DFT results

alpha-OsP4 by r2SCAN → bulk modulus B 177 GPa
PtTe2 (P-3m1) by r²SCAN+D4 → bulk modulus B 53 GPa